r²SCAN predicts that neutral V_{S} in CuS2Sc (space group No. 12) (sulfur chemical potential at its upper limit) has a formation energy E_f of 3.8 eV.

r2SCAN+rVV10 gives neutral V_{Se} in AcAsSe4Sr4 (space group No. 129) (selenium chemical potential at its upper limit) a formation energy E_f of 4.5 eV.